| crystal | space group | system | measured | functional | remark | calculated energy gap [eV] |
|---|---|---|---|---|---|---|
| rhombohedral Sn | R-3m, no. 166 | - | Sn (α, Fd-3m): band gap 0.0 eV (0 K) | rev-vdW-DF2 | - | 0.00 |
| cubic V-Co compound VCo | Pm-3m, no. 221 | - | - | HSE06 | - | 0.00 |
| tetragonal FeBiO4 (iron bismuth oxide) | I4_1md, no. 109 | - | - | r2SCAN | doubtful: a missing or small moment may come from starting with too little spin, or none | 0.00 |
| monoclinic HfTi2O6 (hafnium titanium oxide) | C2/m, no. 12 | - | - | HSE06 | - | 4.63 |
| Sr2AgAl | P21/m | - | - | WC | - | 0.00 |
| Ru3Pd3Al5Sn | Cmm2 | on the lattice of Ru3Pd3Al5Ga | - | r2SCAN | - | 0.00 |
| RbK2Tl3I6 | C2/m | - | - | r2SCAN | - | 3.47 |
| monoclinic ZrMoSe2Te2 | P2/m, no. 10 | - | - | r²SCAN+rVV10 | - | 0.00 |
| cubic Co-Rh-Al compound Co3RhAl4 | Im-3m, no. 229 | - | - | r2SCAN | - | 0.00 |
| Y7In2Se3 | C2/m | - | - | OFR2 | - | 0.00 |
| tetragonal Ba2CuFeO3S | P4/nmm, no. 129 | -1.2% biaxial strain in the (100) plane | - | mBEEF | - | 0.00 |
| Ga4N2PAs | P3m1 | P3m1 order with 10% unlike pairs | - | GAM | - | 0.00 |
| rhombohedral Ca4RuO6 (calcium ruthenium oxide) | R-3c, no. 167 | -2.4% uniaxial strain along [0001], other dimensions held | - | HSE06 | - | 1.52 |
| Hf2Ta2S5Se3 | P3m1 | at 3 GPa | - | HSE06+D3(BJ) | - | 0.00 |
| rock-salt CdTe | Fm-3m | +1.6% uniaxial strain along [001] | unstrained CdTe (phase not stated): band gap 1.5 eV (unstressed) | r2SCAN | - | 0.00 |
| trigonal V2Se3 (vanadium selenide) | P-31c, no. 163 | on the lattice of Cr2Se3 | - | PBEsol+DMFT | - | 0.00 |